First-principles data

Q: What does transition-state theory on optB88-vdW//r2SCAN+rVV10 give for the reaction Ru(C6H6)(chd) → C12H13Ru* + H* (by C-H scission; Ru(C6H6)(chd) = (benzene)(1,3-cyclohexadiene)ruthenium) at a full inhibitor layer of bis(dimethylamino)dimethylsilane (bound by SiMe2(NMe2)2 → SiC6H17N2* + ½ H2; 1.9 per nm²), less one molecule per cell, on clean Ru(0001) (1.57 nm² cell, gas at 10 Pa) (remark: not checked against measurements; a higher saddle may lie on the way; with estimated vibrations)?
A: The activation energy for reaction out of the adsorbed state from the Arrhenius equation at 250 °C is 0.27 eV, the log10(k/s⁻¹) from the adsorbed state at 250 °C is 10.5, the base-10 logarithm of the reverse rate coefficient in s⁻¹ at 250 °C is 7.4 and the log10 γ (γ = reaction probability per collision) at 250 °C is 0.0.